Simulation summary

| formula | space group | functional | D(E) averaged from about 0.4 eV below to about 0.4 eV above E_F [states/eV per atom] |
|---|---|---|---|
| La₂Ag₃Cu₂ | C2/m | HSE12s | 0.537 |